With RPBE//rev-vdW-DF2, we obtain for the dissociation of adsorbed CH3N into adsorbed CH2N and H on Co(0001) (remark: not checked against measurements) a reaction energy for separately adsorbed reactants and products of 0.23 eV.

With r2SCAN+rVV10, we obtain for the etch step (*N)3SiF + COF2(g) → (*N)2SiF2 + *N(COF) (COF2 breaking the Si-N back bond) on amorphous Si3N4 with F and NH surface densities of 4.3 and 4.3 nm⁻², respectively (at the Si atom initially bonded to one F (1.58 Å) and three N (1.73, 1.77, 1.80 Å), 1.77 Å bond cleaved, 1.16 nm² surface cell) (remark: not checked against measurements; its edge-sharing tetrahedra may be unusually reactive; one patch of a glass that a learned potential made; one site of one small amorphous model; the surface is metastable, as it has a lower form) an E_rxn (product minus isolated reactants) of -1.40 eV.

Calculations on the reaction CH3* + H* → CH4(g) (recombinative desorption) at two neighbouring top atoms (Ga-CH3 and Ga-H) on H/GaN(0001) (adsorbed H outside the reacting site, 1 Si atom in the nearest like top-layer site not bonded to it) (θ_H = 0.75 ML, cell area 1.05 nm²) with rev-vdW-DF2//r2SCAN+rVV10 (remark: not checked against measurements; its electronic state is in doubt) yield an overall reaction energy, products separated of 1.77 eV.

Calculations on the reaction O-[C4H11Si]* + MoCl5 → O-MoCl4* + [C4H11Si]Cl at a full inhibitor layer of butylsilane (bound by SiH3(nBu) + H* → SiC4H11* + H2; 2.7 per nm²) on amorphous Al2O3 with 7.2 OH/nm² (simulation cell cross-section 1.11 nm²) with HSE06-D3(BJ)//r2SCAN+rVV10 (remark: not checked against measurements; one patch of a glass that a learned potential made; the slab has a lower form) yield a ΔE_rxn (separated reactants → adsorbed products) of -1.26 eV.